Calculated properties

DD-PBE0 on HSE06 geometries predicts that Zn on Y's site in cubic Y2O3 [Ia-3] (charge 0, spin 1/2, on the Y site with 6 O at a mean 2.28 Å, about C1 symmetry, nucleus: Y with 6 O at 2.23 to 2.37 Å, 2.37 Å from the atom with the most spin) (remark: a lower, rearranged state exists; the isotropic part lacks core polarization) has an isotropic part of the ⁸⁹Y hyperfine tensor of 5.21 MHz and an Y-89 axial HFCC b (A∥ = a_iso + 2b) of 0.21 MHz.